formula  method  remark  energy difference between substitutional Nb and the most stable state of Nb there [eV]  excess energy of the Nb_Ru–V_Ru defect complex over the most favorable Nb state there [eV]
Nb grain-boundary diffusion in the (10-12)[1-210] symmetric tilt GB of HCP Ru  RPBE  the same calculation in r2SCAN missed its lab check  0.00  1.41